We ran r²SCAN on LuLaSe<sub>3</sub> [Cmcm, No. 63] and found that its high-frequency dielectric constant is 7.52, its lowest optic-mode frequency ω<sub>opt</sub>,min is 48 1/cm, its maximum zone-center phonon frequency with LO-TO splitting is 229 1/cm, its total hyperbolic bandwidth is 93 1/cm and its ω<sub>min</sub> of the polar optical modes is 60 1/cm.
When Ba3Pb6As4S15 [R3m] is calculated with r²SCAN, the high-frequency dielectric constant is 7.63.
When ZnInGaO4 [R3m] is calculated with r²SCAN, the high-frequency dielectric constant is 4.08, the min. optical phonon freq. (Γ point) is 90 1/cm and the maximum zone-center phonon frequency with LO-TO splitting is 664 1/cm. In the lab, ZnInGaO4 (phase not stated) shows an electronic permittivity of 3.6.
When BaSi2B2O8 [Pnma] is calculated with r²SCAN, the high-frequency dielectric constant is 2.74, the lowest optic-mode frequency ω<sub>opt</sub>,min is 76 1/cm, the maximum zone-center phonon frequency with LO-TO splitting is 1218 1/cm and the reciprocal effective permittivity for polarons (1/ε∞ − 1/ε0) is 0.224.